Mo, at 5 GPa by TPSS => density of states within about 0.2 eV of the Fermi level 0.612 states/eV per atom, mean Fermi velocity 8.100 10⁵ m/s
Rh2ZnGe3 in Fmm2, on the lattice of Rh2CdGe3 by WC => density of states within about 0.2 eV of the Fermi level 0.475 states/eV per atom